Relaxed structures from a DFT study of the aqueous cleavage of the Zr-O bond of Zr(OH)3-OZr(OH)3 (a cluster model of ZrO2) by HF2⁻; no further explicit waters

They can include metastable forms and fragments. Learned potentials proposed many of the starting structures.

The reactants' complex (2 F, 7 H, 7 O and 2 Zr atoms, charge -1, singlet), relaxed in B3LYP-D4 in a continuum of water:
18
pbc="F F F"
O 1.194 -1.955 -2.819
Zr 1.54 -0.969 -1.111
O 3.333 -1.563 -0.444
O 1.45 0.977 -1.363
O 0.162 -1.48 0.206
Zr -1.472 -0.703 0.989
O -0.952 0.347 2.605
O -2.219 0.588 -0.325
O -2.86 -2.06 1.462
F -0.437 2.644 -0.498
F 0.003 2.826 1.76
H 0.742 -1.603 -3.599
H 3.955 -1.024 0.065
H 0.764 1.622 -1.066
H -0.572 1.238 2.453
H -1.664 1.382 -0.504
H -2.766 -3.024 1.471
H -0.199 2.756 0.718

The products' complex (2 F, 7 H, 7 O and 2 Zr atoms, charge -1, singlet), relaxed in B3LYP-D4 in a continuum of water:
18
pbc="F F F"
O -0.844 2.825 -3.344
Zr -0.375 1.598 -1.834
O 1.596 1.59 -1.518
O -1.228 2.032 -0.104
O -0.867 -0.271 -2.284
Zr 0.45 -1.287 1.434
O 1.831 -2.165 2.608
O -0.051 -2.076 -0.38
O -0.428 0.466 1.989
F -1.007 -2.359 2.327
F 1.939 -0.234 0.515
H -1.411 3.608 -3.286
H 1.888 0.979 -0.808
H -0.995 1.508 0.705
H 1.611 -2.846 3.26
H -0.609 -0.978 -1.639
H -0.968 0.525 2.791
H -0.533 -2.915 -0.432

An intermediate (2 F, 7 H, 7 O and 2 Zr atoms, charge -1, singlet), relaxed in B3LYP-D4 in a continuum of water:
18
pbc="F F F"
O 1.777 -1.762 0.235
Zr 1.026 -0.565 1.643
O 1.205 -1.364 3.479
O 1.818 1.296 1.393
O -0.76 -0.247 0.993
Zr -1.449 0.267 -0.881
O -0.011 -0.993 -1.715
O 0.221 1.962 -0.681
O -3.006 -1.016 -1.074
F -1.564 1.199 -2.694
F -2.691 1.704 -0.135
H 1.253 -1.622 -0.596
H 0.511 -1.474 4.144
H 2.762 1.51 1.415
H 0.214 -0.993 -2.656
H 0.902 1.831 0.035
H -2.918 -1.917 -1.416
H 0.71 2.184 -1.488

An intermediate (2 F, 7 H, 7 O and 2 Zr atoms, charge -1, singlet), relaxed in B3LYP-D4 in a continuum of water:
18
pbc="F F F"
O 2.83 -2.59 -0.32
Zr 1.084 -1.609 -0.355
O -0.034 -2.186 -1.917
O 0.159 -1.987 1.341
O 1.362 0.333 -0.56
Zr 0.338 1.921 0.029
O -0.322 1.862 1.92
O -0.43 3.034 -1.465
O -1.574 0.638 -0.232
F 1.877 3.139 0.418
F -1.816 -0.416 2.012
H 3.54 -2.511 -0.973
H -0.835 -2.727 -1.875
H -0.599 -1.424 1.667
H -0.866 1.083 2.182
H -1.353 3.313 -1.541
H -1.589 -0.001 -0.962
H -1.77 0.127 0.631

An intermediate (2 F, 7 H, 7 O and 2 Zr atoms, charge -1, singlet), relaxed in B3LYP-D4 in a continuum of water:
18
pbc="F F F"
O -2.381 0.726 -2.277
Zr -1.151 0.971 -0.711
O -0.122 2.546 -1.497
O -2.617 1.253 0.663
O -0.287 -0.81 -0.701
Zr 0.786 -2.141 0.278
O 2.668 -2.393 -0.446
O 0.267 1.503 1.046
O 1.434 -0.694 1.648
F 0.234 -3.735 -0.861
F 0.015 -3.153 1.841
H -2.937 1.324 -2.793
H -0.359 2.869 -2.378
H -2.407 1.496 1.576
H 3.368 -1.795 -0.148
H 0.923 2.191 0.858
H 1.784 -0.835 2.538
H 0.784 0.678 1.361

An intermediate (2 F, 7 H, 7 O and 2 Zr atoms, charge -1, singlet), relaxed in B3LYP-D4 in a continuum of water:
18
pbc="F F F"
O -2.264 -1.229 0.891
Zr -0.469 -1.183 1.737
O -0.301 -2.649 3.067
O -0.114 0.647 2.371
O 0.754 -1.204 0.096
Zr 0.599 0.488 -1.498
O 0.536 1.857 -2.99
O -1.44 0.51 -1.082
O 0.837 1.798 0.13
F 2.627 0.348 -1.631
F 0.383 -1.139 -2.703
H -2.214 -0.63 0.102
H 0.039 -2.589 3.972
H 0.233 1.217 1.623
H -0.272 2.243 -3.355
H 1.217 -2.002 -0.203
H 1.713 2.176 0.291
H -1.864 1.34 -0.819

An intermediate (2 F, 7 H, 7 O and 2 Zr atoms, charge -1, singlet), relaxed in B3LYP-D4 in a continuum of water:
18
pbc="F F F"
O -0.139 2.67 1.136
Zr -0.754 0.753 0.868
O -1.825 0.271 -0.811
O 0.199 -0.753 1.877
O 0.985 0.654 -0.475
Zr 1.638 -1.051 -1.656
O 1.71 -2.111 0.031
O -2.308 0.856 2.078
O -0.162 -1.081 -2.513
F 2.415 -2.505 -2.808
F 3.117 0.178 -2.242
H 1.51 1.464 -0.542
H -2.764 0.047 -0.738
H -0.259 -1.218 2.592
H 1.199 -1.731 0.789
H -0.63 3.249 1.736
H -0.872 -0.623 -1.996
H -3.059 0.929 2.674
